{"formula": "VTaTiC2", "sg": "C2", "xc": "RPA@r²SCAN", "energy of mixing from TiTa2C2 and TiV2C2 in the Immm structure [meV/atom]": 28.65}